Computed values

- Co2AgAl3 (P4/mmm, No. 123): DFT (LDA) D(E) averaged from about 0.4 eV below to about 0.4 eV above EF 0.466 states/eV per atom
- hexagonal UPt3: DFT-HSE06 net magnetization 0.43 μ_B/atom
- HfZr2NbN4 (P4/mmm, No. 123): DFT-HSE06 D(E) averaged from about 0.2 eV below to about 0.2 eV above EF 0.304 states/eV per atom
- TiMo3(010) slab (Immm, No. 71), 8.8 Å slab: DFT-HSE06 theoretical bandgap energy 0.00 eV